First-principles data

In experiments on BaCO3 (witherite, Pnma), the formation enthalpy is -1216.3 kJ/mol (298 K). BaCO3 (barium carbonate) (Pmmn) was studied in DFT-HSE06, where its energy of formation equals -2.29 eV per atom.